DFT results

tetragonal Zr2NiAu in P4mm, no. 99; DFT (r2SCAN); ρλ figure of merit for basal-plane transport: 12.68 10⁻¹⁶ Ω m²; c-axis resistivity–mean free path product: 15.34 10⁻¹⁶ Ω m²
hexagonal NbAuAl in P6_3/mmc, no. 194; DFT-PBEsol; ρλ figure of merit for basal-plane transport: 17.73 10⁻¹⁶ Ω m²; c-axis resistivity–mean free path product: 12.46 10⁻¹⁶ Ω m²; Hill-averaged Poisson ratio: 0.305; isotropic aggregate V_P: 5.075 km/s; v_t (polycrystal): 2.687 km/s; elastic Debye temperature θ_D: 351.8 K